amorphous indium-gallium oxide (2:1 In:Ga), O atom (bonded to 2 In and 2 Ga at 1.99 to 2.20 Å), defect-free, quenched sample 4 by LAK on r2SCAN geometries (remark: such values missed their lab check; a learned potential made the glass) => quadrupole coupling C_Q of ¹⁷O -2.59 MHz
Si(001)–Si₄O₅N₂ interface, added F atom (bonded to 1 Si at 1.58 Å; 3.9 Å into the amorphous Si4O5N2 from the interface) at an O vacancy with added 2 F (charge 0; 1.5 Å into the amorphous Si4O5N2 from the interface) in a stack by HSE06 ΔSCF (remark: atoms' shifts narrowly missed their lab check; one small model of the interface) => core-level F 1s binding energy (from the valence band maximum of Si, calibrated to one measured line) 685.69 eV
VN in P-6m2, Ir migration by the vacancy mechanism, on N's site, paired with a vacancy of N by optB86b-vdW on r2SCAN geometries (remark: the same calculation in r2SCAN missed its lab check; may not be converged with the cell's size; an upper bound) => activation energy of diffusion at a fixed vacancy concentration 2.23 eV
aqueous wet-etch step in which water, with help from H₃PO₄, breaks the Si-O bond of the low-k OSG model Si(CH₃)₃-OH, 3 further explicit waters, etchant at 1 mol/L, associative path by ωB97M-V/SMD//B3LYP-D4 (remark: this method missed its lab check; in ωB97M-V/SMD it lies below a neighboring minimum, so is no barrier from that side) => Gibbs energy of the second transition state relative to the separated reactants (Si-O breaks and H transfer, 25 °C) 75.9 kJ/mol
initially clean asymmetric-dimer Si(100)-p(2×2) with H added to a coverage of 1.7 × 10¹⁴ atoms/cm², recoil ejection of SiH from the surface, kick along the outward normal to the group SiH as a whole, which has 3 Si-Si bonds to the surface and whose Si lies 1.38 Å below the highest atom, 1.18 nm² cell at 0 K, one trajectory after a recoil of 9.505 eV by r2SCAN molecular dynamics => largest displacement in the slab (as the SiH comes clear) 1.16 Å
diffusion of hydrogen in bulk molybdenum by rev-vdW-DF2 (remark: the same calculation in r2SCAN missed its lab check) => migration barrier of the interstitial H 0.16 eV
Ge(100)-(2×1), with one SH and one H on each dimer, and every SH on the same side of the row, reaction S-H* + Si2Cl6 → S-Si(SiCl3)Cl2* + HCl (first ligand exchange; SiCl3 = trichlorosilyl), 1.28 nm² cell by HSE06-D3(BJ)//r2SCAN+rVV10 (remark: r2SCAN+rVV10 missed its lab check on barriers) => activation barrier (from the adsorbed state) 0.86 eV, transition-state energy (relative to the separated reactants) 0.29 eV, reverse barrier (from the adsorbed products) 0.37 eV, overall barrier (largest rise from any state to a later one, desorption included) 0.86 eV
amorphous InGaZnO₄ with 6.9 OH/nm², band of the O-H stretch of OH bonded to Ga and In (one mode per cell) at the reacting site after the step O-SiH2(NHtBu)* + H2O → O-SiH2(OH)* + tBuNH2 (earlier: SiH2(NHtBu)2 binds at O-H and loses NHtBu as tBuNH2), 1.2 nm² cell by r2SCAN+rVV10 (remark: one small patch, and a learned potential made the glass; the product may have lower forms) => mean length of the stretching bonds 0.965 Å, Cartesian force constant between the bond's two atoms (along the bond) 48.1 eV/Å²